Computed values

We ran DFT (PBEsol) on Ge<sub>3</sub>O<sub>9</sub>PbSi (P-6c2) (remark: doubtful: the cell and its end members may not have kept one structure) and found that its mixing enthalpy with respect to P-6c2 PbSi<sub>4</sub>O<sub>9</sub> and P-6c2 PbGe<sub>4</sub>O<sub>9</sub> is 27.90 meV per atom.

We ran DFT (r2SCAN) on Ge<sub>2</sub>O<sub>9</sub>PbSi<sub>2</sub> (Ama2) (remark: doubtful: the cell and its end members may not have kept one structure) and found that its mixing enthalpy with respect to P-6c2 PbSi<sub>4</sub>O<sub>9</sub> and P-6c2 PbGe<sub>4</sub>O<sub>9</sub> is 27.63 meV per atom.